With DFT-PBEsol, we obtain for In₂B₅N₆P (No. 160) a lowest zone-center optical phonon frequency (negative if imaginary) of 55.67 1/cm.

With PET-OMat-S (machine-learned potential), we obtain for Zn2CdHgS3Se (Amm2) (+2.25% biaxial strain in the (100) plane) a lowest zone-center optical phonon frequency (negative if imaginary) of 31.68 1/cm.

With PET-OMat-S (machine-learned potential), we obtain for HgCd₃S₃Se (No. 160) a lowest zone-center optical phonon frequency (negative if imaginary) of 33.80 1/cm, an average lattice thermal conductivity at 300 K of 2.749 W/m·K, a lattice thermal conductivity perpendicular to the c axis at 300 K of 2.702 W/m·K, a lattice thermal conductivity in the c direction at 300 K of 2.842 W/m·K and an average κ_L at 300 K (isotopically pure) of 2.778 W/m·K.

With DFT-PBEsol, we obtain for Ti2SiGe (P2/m) a lowest zone-center optical phonon frequency (negative if imaginary) of 101.0 1/cm.

With DFT-HSE06, we obtain for Rb3AgI2 (Immm) a lowest zone-center optical phonon frequency (negative if imaginary) of 33.02 1/cm.

Calculations on CO (Pnma) with PBEsol+D3(BJ) (remark: doubtful: it relaxed to a cell whose proportions differ from the given one's by over 8%) yield a lowest zone-center optical phonon frequency (negative if imaginary) of 22.54 1/cm.

With DFT-PBEsol, we obtain for Ba2LaSbO6 (R-3) a lowest zone-center optical phonon frequency (negative if imaginary) of 36.44 1/cm.

With PET-MAD-S 1.6 (machine-learned potential), we obtain for ZrTa₂Si₂C₅ (No. 156) a lowest zone-center optical phonon frequency (negative if imaginary) of 61.51 1/cm.

Calculations on Au₅Sc (No. 216) (using the YAu₅ cell parameters) with DFT-PBEsol yield a lowest zone-center optical phonon frequency (negative if imaginary) of -36.20 1/cm.

Calculations on ZrTe2 (R-3m) with HSE06+D3(BJ) yield a lowest zone-center optical phonon frequency (negative if imaginary) of 104.7 1/cm.

With BEEF-vdW, we obtain for ThLi₂Br₆ (No. 162) a lowest zone-center optical phonon frequency (negative if imaginary) of -335.8 1/cm.

With DFT-r2SCAN, we obtain for ZnLaSi (No. 187) ((0001)-plane biaxial strain: +3%) a lowest zone-center optical phonon frequency (negative if imaginary) of 104.7 1/cm.

Calculations on Mg2CdZnS4 (Amm2) with DFT-r2SCAN yield a lowest zone-center optical phonon frequency (negative if imaginary) of 51.17 1/cm, an average lattice thermal conductivity at 300 K of 9.479 W/m·K and an average κ_L at 300 K (isotopically pure) of 9.810 W/m·K.

Calculations on ZnAgCuPt (No. 99) with DFT-HSE06 yield a lowest zone-center optical phonon frequency (negative if imaginary) of 91.14 1/cm.

With DFT-r2SCAN, we obtain for In₅N₂PAs₂ (No. 160) ((0001)-plane biaxial strain: +2.4%) a lowest zone-center optical phonon frequency (negative if imaginary) of 34.34 1/cm.

With PET-OMAD-S (machine-learned potential), we obtain for In₂LiSbTe₂ (No. 119) ((110)-plane biaxial strain: -0.75%) a lowest zone-center optical phonon frequency (negative if imaginary) of 36.82 1/cm.

With MACE-MPA-0 (machine-learned potential), we obtain for CuAl2-type NiZr₂ a lowest zone-center optical phonon frequency (negative if imaginary) of 81.08 1/cm.

With DFT-HSE06, we obtain for SnAuHf (No. 216) a lowest zone-center optical phonon frequency (negative if imaginary) of 128.5 1/cm.

With r2SCAN+rVV10, we obtain for Bi₂SnSe₂Te₂ (No. 160) (+1.6% biaxial strain in (0001), no Poisson relaxation) a lowest zone-center optical phonon frequency (negative if imaginary) of 26.81 1/cm.

With DFT-HSE06, we obtain for MnP-type PtGe (Pnma) (+1.5% biaxial strain in the (100) plane) a lowest zone-center optical phonon frequency (negative if imaginary) of 42.18 1/cm.

With DFT-PBEsol, we obtain for TiHfCN (No. 51) a lowest zone-center optical phonon frequency (negative if imaginary) of 142.2 1/cm, a λ_e-ph of 0.869 and an electron mean free path at 300 K of 3.273 nm.

With EAM (force field), we obtain for AuPt₄ (No. 87) a lowest zone-center optical phonon frequency (negative if imaginary) of 88.38 1/cm.

Calculations on GaPdBaSi₂ (No. 107) with PET-OMAD-S (machine-learned potential) yield a lowest zone-center optical phonon frequency (negative if imaginary) of 84.74 1/cm.

With DFT-PBEsol, we obtain for CdSrBaTeO₆ (No. 8) a lowest zone-center optical phonon frequency (negative if imaginary) of 31.52 1/cm, a ⟨ε_∞⟩ of 4.548 and a long-wavelength index of refraction (isotropic average) of 2.132.

Calculations on AlWS₄ (No. 12) with DFT-HSE06 yield a lowest zone-center optical phonon frequency (negative if imaginary) of 83.09 1/cm.

With r2SCAN+rVV10, we obtain for TlOsOCl₄ (No. 12) a lowest zone-center optical phonon frequency (negative if imaginary) of 44.64 1/cm.

Calculations on AgCuBa₂ (No. 160) with DFT-PBEsol yield a lowest zone-center optical phonon frequency (negative if imaginary) of 48.45 1/cm, a phonon resistivity ρ_ph perpendicular to c at T = 300 K of 23.47 micro-ohm cm, a c-axis resistivity due to electron-phonon scattering at 300 K of 31.46 micro-ohm cm, a λ_e-ph of 0.185 and an electron mean free path at 300 K of 13.93 nm.

Calculations on CaK₂IBr₃ (No. 8) (uniaxial ε_[010] = +3%, ε_⊥ = 0) with DFT-PBEsol yield a lowest zone-center optical phonon frequency (negative if imaginary) of 39.42 1/cm, a ⟨ε_∞⟩ of 3.105 and a long-wavelength index of refraction (isotropic average) of 1.762.

With DFT-PBEsol, we obtain for MoWO₆ (No. 160) a lowest zone-center optical phonon frequency (negative if imaginary) of -25.59 1/cm, a ⟨ε_∞⟩ of 5.939 and a long-wavelength index of refraction (isotropic average) of 2.437.

With DFT-HSE06, we obtain for RhLaP (No. 109) (uniaxial ε_[110] = -2.4%, ε_⊥ = 0) a lowest zone-center optical phonon frequency (negative if imaginary) of 89.93 1/cm.

With PET-OMat-S (machine-learned potential), we obtain for NiV₂Si₂ (No. 127) a lowest zone-center optical phonon frequency (negative if imaginary) of 68.15 1/cm.

Calculations on stannous iodide (SnI₂) (No. 156) (+2.25% [0001]/[11̄00] shear strain) with r2SCAN+rVV10 yield a lowest zone-center optical phonon frequency (negative if imaginary) of 12.98 1/cm.